1. erbium bismuth telluride (Er2BiTe) [R-3m], at 1.5 GPa: PBEsol magnetic moment per atom 1.25 μB per atom